DFT results

A Fe_V center in scheelite-type YVO4 was studied in r²SCAN, against HSE06's band edges, where its donor ionisation energy (E_C − E_D) equals 2.91 eV and its acceptor ionisation energy (E_A − E_V) equals 1.93 eV.
the rhodium tantalum nitride RhTa11N12 (space group C2) was studied in r²SCAN, where its density equals 14.52 g/cm³, its ΔE vs. competing phases equals 133 meV atom⁻¹, its atomization energy per atom equals 7.43 eV/atom and its density of states at the Fermi level equals 0.16 per eV per atom.
Within r²SCAN, ZrCuAu intermetallic (space group I4mm) (remark: the magnetic order is undecided) is found to have a magnetic moment of 0.1 μB per atom.
The (2-1-12) face of calcium nickel fluoride CaNi2F6 (space group P-31m) was studied in r²SCAN, where its surface formation energy equals 0.7 J/m2.